{"compound": "TaPtSe4", "space_group": "P-3m1", "system": "Cr substituting for Pt, 1 in 4", "method": "rev-vdW-DF2", "lattice parameter a [Å]": 3.573, "unit-cell edge length c [Å]": 11.83, "mean distance between the dopant and its 6 nearest neighbours [Å]": 2.495, "volumetric strain based on volume per atom [%]": -1.706}
{"compound": "Al4TeSeS2", "space_group": "P3m1", "system": "P substituting for S (site 1 of 2), 1 in 8", "method": "PBE+D3(BJ)", "lattice parameter a [Å]": 3.733, "unit-cell edge length c [Å]": 15.93, "mean distance between the dopant and its 3 nearest neighbours [Å]": 2.336, "volumetric strain based on volume per atom [%]": -0.911}
{"compound": "δ′-dititanium nitride", "system": "P_N center, 1 in 10", "method": "vdW-DF-cx", "density of states within about 0.4 eV of the Fermi energy [states/eV per atom]": 0.541}
{"compound": "molybdenum diphosphide (MoP2)", "space_group": "Cmc21", "system": "(010) face, 22.5 Å film", "method": "GGA-PBEsol", "remark": "doubtful: it includes the strain energy of another functional's geometry", "specific surface energy [J m-2]": 1.58}
{"compound": "SnTiSrBaO6", "space_group": "F-43m", "system": "Na_Ba center, 1 in 4", "method": "LDA", "remark": "doubtful", "substitutional energy [eV]": 4.98}
{"compound": "Sn2HfS5Se", "space_group": "Cm", "system": "freestanding sheet, 2 layers", "method": "HSE06@PBE", "conduction band minimum below the vacuum level [eV]": 5.32}
{"compound": "Sn2Zr3Ta3", "space_group": "Pmm2", "method": "PET-MAD-S 1.6 (machine-learned potential)", "mean atomic volume [Å3/atom]": 20.3}
{"compound": "MgSb2O6", "space_group": "P42/mnm", "system": "(100) surface, 4.7 Å film", "method": "MS2", "E_vac − E_VBM [eV]": 8.28}
{"compound": "WSSe", "space_group": "P-3m1", "system": "freestanding sheet, 3 layers", "method": "r²SCAN", "remark": "doubtful", "E_vac − E_VBM [eV]": 5.34}
{"compound": "pyrite-type platinum dibismuthide", "space_group": "Pa-3", "method": "GGA-PBEsol", "heat of formation [eV atom⁻¹]": -0.24}
{"compound": "D022 VAl3", "space_group": "I4/mmm", "system": "In substituting for Al (site 1 of 2), 1 in 27", "method": "r²SCAN", "density of states within about 0.4 eV of the Fermi energy [states/eV per atom]": 0.210}
{"compound": "In2SeS", "space_group": "P63mc", "system": "freestanding sheet, 3 layers", "method": "MS2", "remark": "doubtful", "E_vac − E_VBM [eV]": 5.71}
{"compound": "α-silicon nitride", "system": "neutral V_N center (site 2 of 4), 28-atom cell", "method": "GGA-PBEsol", "net spin magnetisation per cell [μ_B]": 1, "maximum local spin moment [μ_B]": 0.108}
{"compound": "cesium cobalt trichloride (CsCoCl3)", "space_group": "P63/mmc", "method": "LDA", "remark": "doubtful", "density of states within about 0.4 eV of the Fermi energy [states/eV per atom]": 0.603, "spin polarization P close to the Fermi level [%]": -99.39}
{"compound": "HfSeS", "space_group": "Cm", "method": "PET-OMat-S+D3(BJ) (machine-learned potential)", "heat of formation [eV atom⁻¹]": -1.52}
{"compound": "GeO2", "system": "(001) film, about 7 Å thick", "method": "GGA-PBEsol", "E_vac − E_VBM [eV]": 7.03}
{"compound": "GaInN2", "space_group": "P3m1", "system": "neutral V_N center (next to 3 Ga and 1 In), 36-atom cell", "method": "LDA", "mean radial displacement of the defect's first coordination shell (positive outward) [Å]": 0.016, "largest displacement magnitude among host-lattice atoms [Å]": 0.369}
{"compound": "Si2GeO6", "space_group": "C222", "method": "r²SCAN", "remark": "doubtful", "directionally averaged hole effective mass (harmonic mean) [m0]": 2.997}
{"compound": "Ga2AsSb", "space_group": "R3m", "system": "Se_Sb center (site 2 of 2), 1 in 8", "method": "r²SCAN", "density of states within about 0.4 eV of the Fermi energy [states/eV per atom]": 0.100}
{"compound": "YFeNi3Pt", "space_group": "P-6m2", "method": "GGA-PBEsol", "heat of formation [eV atom⁻¹]": -0.33}
{"compound": "lithium antimonate (LiSbO3)", "space_group": "R-3", "system": "(11-20) face, 10.4 Å film", "method": "GGA-PBEsol", "computed E_g^dir [eV]": 2.219}
{"compound": "SnMn3", "system": "slab cut parallel to the (0001) plane, about 8 Å thick, with Ni for the outermost Mn", "method": "vdW-DF-C09", "density of states within about 0.2 eV of the Fermi energy [states/eV per atom]": 0.882, "spin polarization P close to the Fermi level [%]": -12.32, "maximum local spin moment [μ_B]": 2.591}
{"compound": "Ca4PSbO", "space_group": "I4mm", "method": "r²SCAN", "computed VBM–CBM gap [eV]": 1.47}
{"compound": "tricobalt tetraselenide (Co3Se4)", "system": "slab cut parallel to the (001) plane, about 11 Å thick, with S for the outermost Se", "method": "HSEsol", "computed VBM–CBM gap [eV]": 0.00}